First-principles data

SnTi2PbO6 in Amm2, no. 38, (001) in-plane biaxial strain of +2.4%; mBEEF (remark: doubtful: it relaxed to a cell whose proportions differ from the given one's by over 8%); strain energy: 9.527 meV per atom; mean in-plane stress σ∥ (positive = tensile): 4.326 GPa
delta-gallium selenide, uniaxial strain ∥ [11-20]: -1%; CHGNet 0.3.0+D3(BJ) (machine-learned potential); strain energy: 0.160 meV per atom; uniaxial tensile stress (negative in compression): -0.286 GPa